Computed values

r2SCAN+rVV10 predicts that one H2O molecule in ordinary-density a-SiO2 constructed with a bond-switching algorithm (at the transition state in the bottleneck of one simulation cell, within a ring of 8 Si and 8 O, centered 2.4 Å from the nearest atom of the unperturbed glass, shortest contact H···O 1.85 Å) (remark: the glass is a bond-switching model) has a guest harm. vib. freq. (highest, glass fixed) of 3800 cm⁻¹, an ω_harm of the guest (2nd highest mode, fixed host) of 3730 cm⁻¹, a 3rd highest harmonic eigenfrequency of the guest with the glass immobilised of 1640 cm⁻¹, a harmonic vibrational frequency of the guest's 4th highest mode with the glass atoms frozen of 500 cm⁻¹, a harmonic vibrational frequency of the guest's 5th highest mode with the glass atoms frozen of 410 cm⁻¹ and a harmonic vibrational frequency of the guest's 6th highest mode with the glass atoms frozen of 280 cm⁻¹. r²SCAN predicts that an O atom (of a hydroxyl; neighbours Zn at 2.07 Å (which has 4 O), In at 2.22 Å (6 O), In at 2.29 Å (6 O); H at 0.975 Å; 0.97 Å from the defect) at interstitial H (charge -1; as a hydroxyl; nearest metals Zn at 2.3 Å, Zn at 2.5 Å, In at 2.6 Å, In at 2.6 Å and Ga at 3.0 Å) in amorphous InGaZnO4 cooled from the melt at 3 K/ps (remark: such values missed their lab check; a learned potential made the glass; it may ionize in a larger cell; metals trap two of the electrons, and in HSE06 such forms are almost never as stable as charge +1) has an electric quadrupole coupling constant C_Q of the O-17 nucleus of -5.55 MHz and an electric field gradient asymmetry parameter of 0.35.